Q: What does r2SCAN+rVV10 give for TiO2:Lu,Ta (rutile, 1 Lu_Ti + 1 Ta_Ti in 16 f.u.) (lowest arrangement found, stress-free, space group Cm) (remark: not checked against measurements; the rutile cell can't hold a distortion that may lower it)?
A: The mean bond distance around Ti is 1.956 Å, the shortest bond distance involving titanium is 1.868 Å, the Ti effective coordination number is 5.9, the maximum Ti displacement from the ideal position is 0.09 Å, the mean bond distance around Lu is 2.134 Å and the shortest bond distance involving lutetium is 2.129 Å.